DFT results

Crystal & Symmetry & System & Theory & Remark & Net moment [μB per atom] & experimental value \\
\hline
NiPt2Pd & P4/mmm & - & DFT (LDA) & - & 0.00 & - \\
trigonal Mn2 O6 Zr1 & P$\bar{3}$1m & pressure: 10 GPa & DFT-PBEsol & not the ground state & 0.67 & - \\
Fr2MnI5Cl & I4mm & - & MGGAC & - & 0.33 & - \\
rhombohedral Ba1 Cr1 F6 & R$\bar{3}$m & - & r2SCAN+rVV10 & - & 0.25 & - \\
trigonal S5 Te1 V2 Zr1 & P3m1 & lattice parameters set to V$_2$MoS$_5$Te values & HISS & - & 0.25 & - \\
tetragonal Bi1 V1 Zr1 & I4/mmm & - & AM05 & - & 0.17 & - \\
ZnCrF6 & R-3 & - & GAM & - & 0.25 & - \\
hexagonal manganese monogermanide & P6/mmm & lattice parameters set to MnSn values & r2SCAN+rVV10 & - & 1.74 & unstrained MnGe (B20, P213): saturation moment per atom = 0.95 μB (in a saturating field, 5 K, approximate; field-induced technical saturation above about 13 T, helimagnet, magnetization curves) \\
rhombohedral Co3 Hf2 Ir1 & R$\bar{3}$m & - & PBEsol+SOC & - & 0.48 & - \\
orthorhombic Fe1 Ir5 & Cmmm & ε_[100] = +2.4%, uniaxial & optB88-vdW & - & 0.00 & - \\
orthorhombic copper metagermanate & - & -0.5% isotropic strain within the (001) plane & HSE06+D3(BJ) & not the ground state & 0.20 & - \\
ScCo2Sn & Fm-3m & - & MS2 & - & 0.28 & saturation moment per atom = 0.255 μB (at 4.2 or 5 K) \\
trigonal Mn1 Pb2 Sc3 & P$\bar{3}$m1 & - & DFT-HSE06 & - & 0.39 & - \\
Li3UO4 & I4/mmm & - & HISS & - & 0.12 & - \\
orthorhombic Ag1 Co1 La1 Si2 & F222 & - & LDA (VWN) & - & 0.20 & - \\
Cs2KMoBr3F3 & Fmm2 & - & DFT-HSE06 & - & 0.30 & - \\
monoclinic Ga1 Mn1 O8 P2 & C2 & - & DFT-HSE06 & - & 0.33 & - \\
NiZrF6 & Fm-3m & - & PBE0-1/3 & - & 0.25 & - \\
monoclinic Ni2 Pt3 & C2/m & - & DFT (LDA) & - & 0.36 & - \\
orthorhombic Co1 Cs2 Rh1 S4 & Imm2 & - & BEEF-vdW & - & 0.15 & - \\
Ti3Te4 & R-3m & - & rVV10 & - & 0.48 & - \\
rhombohedral vanadium(IV) selenide & R$\bar{3}$m & lattice parameters set to TaSe$_2$ values & r2SCAN+D3(BJ) & - & 0.35 & - \\
tetragonal Br5 Ni1 Tl2 & I4mm & - & DFT (LDA) & - & 0.12 & - \\
MoRhNi & P63/mmc & - & DFT-PBEsol & - & 0.20 & - \\
monoclinic Ba2 O9 V3 & P2$_1$ & ε_[001] = +0.75%, uniaxial & r2SCAN+D3(BJ)-ATM & - & 0.07 & - \\
rhombohedral B2 Fe1 In1 O6 & R$\bar{3}$ & uniaxial ε_[11$\bar{2}$0] = +2%, ε$_⊥$ = 0 & TASK & not the ground state & 0.50 & - \\
cubic Ga1 Ru3 & Fm$\bar{3}$m & - & DFT (LDA) & - & 0.25 & - \\
rhombohedral Al1 Co2 La1 & R$\bar{3}$m & - & DFT-PBEsol & doubtful: it relaxed to a cell whose proportions differ from the given one's by over 8% & 0.24 & - \\
EuMnSbF & Pmmn & at 4.5 GPa & DFT-r2SCAN & - & 0.00 & - \\
monoclinic Co1 Ir2 Ni1 & C2/m & - & PBEsol+SOC & - & 0.59 & - \\
rhombohedral F6 K1 Rh1 & R$\bar{3}$ & pressure: 10 GPa & WC & - & 0.25 & - \\
CsCl-type cobalt monosilicide & - & -2.25% isotropic strain within the (001) plane & DFT (LDA) & - & 0.16 & - \\